r2SCAN+rVV10 predicts that TaCO₄ (P4₂/mnm) has a theoretical density of 5.37 g/cm3, an E_hull (compound itself excluded from the hull) of 77 meV atom⁻¹ and a cohesive energy (E_coh) of 6.84 eV/atom.
r²SCAN predicts that VTaO₄F₂ (P1) has a formation enthalpy of -2.96 eV/atom.
r²SCAN predicts that the molybdenum nitride MoN₄ (P312) (remark: the magnetic order is undecided) has a magnetic moment per atom of 0.23 Bohr magnetons per atom.
r2SCAN+rVV10 gives SnZn₂Sb₂Te (R3m) an atomic volume of 30.1 Å3/atom.
r²SCAN gives MgAl3GeN5 (R3m) an atomic volume of 13.8 Å3/atom.
r2SCAN+rVV10 gives the bismuth tin chloride BiSnCl₅ (P-1) a formation enthalpy of -1.23 eV/atom.
r2SCAN+rVV10 gives the zinc indium chromium sulfide Zn₂InCrS₅ (P2₁/c) a theoretical density of 4.08 g/cm3, an E_hull (compound itself excluded from the hull) of 49 meV atom⁻¹ and a cohesive energy (E_coh) of 3.71 eV/atom.
r²SCAN gives ZnAlN (P63mc) a theoretical density of 4.24 g/cm3, an E_hull (compound itself excluded from the hull) of 453 meV atom⁻¹, a cohesive energy (E_coh) of 3.92 eV/atom and a N(EF) of 0.07 per eV per atom.